Calculated properties

free-standing (001) slab of polar orthorhombic (Pca21) ZrO₂ with 6 cation layers, polar axis c, 1×2 cell, with 2 × (OH⁻ added on the positive face and H⁺ added on the negative face), doped with 1 Ba for Zr and 1 O vacancy per 53 Å² cell, dopants in the middle layers by PBEsol on r2SCAN+rVV10 geometries (remark: not checked against measurements) → energy of solution per Ba ion, rock-salt BaO taken up, monoclinic ZrO₂ given off 0.205 eV per Ba